{"formula": "SrCa2Al (110)", "sg": "P4/mmm, tetragonal", "case": "d_slab = 8.0 Å", "xc": "LDA", "electron work function [eV]": 2.11}
{"formula": "MoCo4Pt", "sg": "F-43m, cubic", "case": "neutral Pt vacancy defect, cell size N_atoms = 24", "xc": "r2SCAN-L", "remark": "doubtful", "D(E) averaged from about 0.4 eV below to about 0.4 eV above EF [states/eV per atom]": 1.275, "spin polarization around the Fermi energy [%]": -45.48, "net spin magnetic moment per cell [μ_B]": 20.89, "largest local magnetic moment (spin contribution) [μ_B]": 1.567}